Cd₃S₂Se [No. 156] (-2% equibiaxial strain in (0001)) was studied in PBE+SOC, where its computed bandgap equals 0.49 eV. ZrTi2N3 [Immm] was studied in DFT-PBE, where its a-axis length equals 3.093 angstrom, its lattice parameter b equals 4.390 angstrom, its unit-cell edge length c equals 9.287 angstrom, its mass per unit volume equals 6.031 g cm⁻³, its average nearest-neighbour interatomic distance equals 2.141 angstrom and its shortest center-to-vertex distance in the Zr coordination polyhedron equals 2.195 angstrom. PdCdP₄ [No. 7] was studied in DFT-PBEsol, where its mass per unit volume equals 5.314 g cm⁻³, its average nearest-neighbour interatomic distance equals 2.279 angstrom, its a-axis length equals 6.159 angstrom, its lattice parameter b equals 4.944 angstrom, its unit-cell edge length c equals 7.689 angstrom and its ∠(a, c) of the conventional cell equals 113.8 °. SnGeO4 [Cmmm] (-1.5% uniaxial strain along [001]) was studied in DFT-PBE, where its ΔE vs. the undeformed cell equals 2.306 meV atom⁻¹ and its uniaxial stress (tension positive) equals -4.361 GPa. HgRuP₂ [No. 160] (at 3 GPa) was studied in DFT-r2SCAN, where its D(E) averaged from about 0.2 eV below to about 0.2 eV above EF equals 0.719 states/eV per atom and its mean Fermi speed equals 4.100 10⁵ m/s. Mg4GeSiO8 [P3m1] was studied in HSE06@PBE, where its computed bandgap equals 5.91 eV. Ag3VO4 [C2/c] (-2.25% biaxial strain in the (001) plane) was studied in DFT (LDA), where its computed Eg^dir equals 1.098 eV. Within DFT-r2SCAN, Mg4FeGaO7 [P63/mmc] is found to have a total magnetic moment per atom of 0.39 μ_B/atom. InGa2AlO6 [Cm] (+3% uniaxial strain along [010]) was studied in DFT (LDA) (remark: doubtful: it includes the strain energy of another functional's geometry), where its ΔE vs. the undeformed cell equals 9.711 meV atom⁻¹. Within DFT-PBEsol, W₅Mo₂ [No. 69] (uniaxial [010] strain of +3.6%, laterally clamped) is found to have a computed bandgap of 0.00 eV. Within RPBE, Cd₃MgS₂Se₂ [No. 156] is found to have a computed Eg^dir of 1.224 eV. palladium thiophosphate (Pd₃P₂S₈) [No. 164] (-1.5% [1-100] uniaxial strain) was studied in GLLB-SC, where its CBM effective mass equals 1.13 m_0. Within DFT-PBE, BaCaTi2O6 [Amm2] is found to have a computed bandgap of 2.25 eV. Sc₆AlN₇ [No. 12] was studied in DFT-PBE, where its Debye temperature (elastic) equals 884.0 K. Within PBE+U, Rb₄V₂O₇ [No. 12] is found to have a total magnetic moment per atom of 0.00 μ_B/atom. PbWO₅ [No. 107] was studied in CHGNet 0.3.0 (machine-learned potential) (remark: without LO-TO splitting), where its highest Γ-point phonon frequency equals 933 cm^-1.